First-principles data

Crystal	Space group	Case	Theory	Remark	Calculated band gap [eV]	measured
Nb4N5	I4/m	-	HSE06	-	0.0	-
orthorhombic Ga3NAs2	Imm2	-	HLE17	-	0.0	-
orthorhombic LaYPt2	Amm2	-	r²SCAN	-	0.0	-
RbNaLi2S2	P4mm	-	DD-PBE0	-	4.2	-
cubic Ti4IrRh3Sb4	P-43m	-	HSE06	-	1.5	-
orthorhombic CoAg5	Cmmm	-	PBEsol+DMFT	not the ground state	0.0	-
orthorhombic Ge2N2O	Cmc21	-	PBEsol	-	2.8	-
B3 ZnO	-	-	HSE06	-	2.4	band gap 3.27 eV (zinc blende)
monoclinic ordered Cs0.25Rb0.75O	C2	-	DD-RSH-CAM	-	5.9	-
rhombohedral NaAlHf2O6	R3	-	GW (G0W0@HSE06)	-	7.6	-
tetragonal ordered Ba0.25Ca0.75S	P4/mmm	-	CAM-B3LYP+SOC	-	6.0	-
orthorhombic HfSnO4	Cmmm	at 5 GPa	HSE06	-	4.3	-
monoclinic Cs2TlInTe2	Pm	1 + 1 superlattice	AM05	-	1.4	-
rhombohedral ordered Mg0.6Hg0.4Te	R3m	at 4 GPa	LDA	-	0.6	-
tetragonal CaRuO4	I41/a	+1% biaxial strain in the (001) plane	HSE06	-	2.1	-
orthorhombic InGa2N3	Imm2	-	LDA	-	0.9	-